Within r²SCAN on r²SCAN+rVV10 geometries, the reaction Si-O + H2O → Si-OH + H-O of one molecule with one Si-O bond in non-crystalline Al2SiO5 (mean over 3 typical bonds) (remark: barely checked against measurements; a learned potential made the glass; probably about 0.2 eV too low, to judge by coupled cluster on molecules; the search is unsure in glasses with a metal; at some sites the attacked bond doesn't fully break; at some sites a higher saddle may lie on the way) is found to have a transition-state energy (relative to the free gas and the empty glass) of 1.57 eV.
layered hexagonal (held flat) AlN with Mg on 16.7% of the cation sites and Ta on 8.33% of the cation sites (clamped to the wurtzite phase's (0001) plane at -1% biaxial strain, one quasi-random Al36Mg8Ta4N48 cell) was studied in HSE06 on r²SCAN+rVV10 geometries (remark: this method missed its lab check), where its calculated band gap (counting any defect levels) equals 1.47 eV.
Within LAK with a full core hole on r²SCAN geometries, an O atom (neighbours Zn at 1.97 Å (which has 4 O), Zn at 1.99 Å (4 O), Zn at 1.99 Å (4 O), In at 2.16 Å (5 O)) in amorphous InZnO_x (In/Zn = 1/3) (defect-free, quenched sample 1, 1 eV broadening, energy scale calibrated to ZnO's measured peak) (remark: such values missed their lab check; a learned potential made the glass) is found to have an onset of the O K-edge absorption (where the cross-section reaches 0.25 Mb) of 532.03 eV, a centroid of the O K-edge absorption (over 528 to 548 eV) of 538.52 eV, a peak energy of the O K-edge absorption (1st of 5 peaks) of 533.5 eV, a peak energy of the O K-edge absorption (2nd of 5 peaks) of 535.4 eV, a peak energy of the O K-edge absorption (3rd of 5 peaks) of 538.0 eV and a peak energy of the O K-edge absorption (4th of 5 peaks) of 542.8 eV.
Within transition-state theory on HSE06-D3(BJ)//r²SCAN+rVV10, the reaction Cl* + H* → HCl(g) (recombinative desorption) at neighbouring atoms of two dimers in one row (Si-Cl and Si-H) on otherwise H-covered Si(001)-2×1 under +1.5% in-plane strain (2.44 nm² cell) (remark: r2SCAN+rVV10 missed its lab check on barriers; a lower path may exist; the products lie above the transition state) is found to have a log10 of the rate constant of crossing the barrier in s⁻¹ (400 °C) of -7.8, a log10 of the rate constant of crossing the barrier in s⁻¹ (600 °C) of -2.8, a log10 of the rate constant of crossing the barrier in s⁻¹ (800 °C) of 0.3 and a log10 of the rate constant of crossing the barrier in s⁻¹ (1000 °C) of 2.5.
Hg on Zr's site in monoclinic ZrO2 (space group P21/c) (net spin 0 μB at charge +2 and 1 μB at charge +1) was studied in r²SCAN + one-dimensional multiphonon theory with HSE06 coupling (remark: the host also self-traps holes; such values missed their lab check badly, and real capture can be far faster), where its direct multiphonon capture cross-section at 300 K (hole capture at charge +1) equals 4.8e-20 cm².
the aqueous cleavage of the Si-N bond of Si(NHSiH3)3-NH2 (a cluster model of silicon nitride) by H2O2 (keeping its O-O bond) (3 further explicit waters, etchant at 1 mol/L, associative path) was studied in ωB97M-V/SMD//B3LYP-D4 (remark: this method missed its lab check), where its Gibbs energy of the reactant complex relative to the separated reactants (25 °C) equals 24.8 kJ/mol, its Gibbs energy of the first transition state relative to the separated reactants (Si-O forms, 25 °C) equals 54.1 kJ/mol, its Gibbs energy of the intermediate relative to the separated reactants (adduct, 25 °C) equals 13.8 kJ/mol, its Gibbs energy of the second transition state relative to the separated reactants (Si-N breaks, 25 °C) equals 16.8 kJ/mol and its Gibbs energy of the product complex relative to the separated reactants (25 °C) equals -20.5 kJ/mol.
A Cl atom (bonded to 3 Ir of the surface) of reacted MoOCl4 (split into Cl3MoO (on Ir) and Cl (on Ir)) on bare Ir(111) (coverage 0.98 per nm²) was studied in r²SCAN ΔSCF on r²SCAN+rVV10 geometries (remark: its lab check passed, but had no case like this; other products may be lower), where its core-level Cl 2p3/2 binding energy (from the Fermi level, calibrated to one measured line) equals 198.72 eV.
the reaction Cu(iPr-amd)* + O* → Cu* + CH3CH(CH3)NC(CH3)(O)NCH(CH3)CH3* on Cu(111) (iPr-amd: N,N'-diisopropylacetamidinate) was studied in rev-vdW-DF2 (remark: this method missed its lab check), where its activation barrier from the separately adsorbed reactants equals 1.64 eV.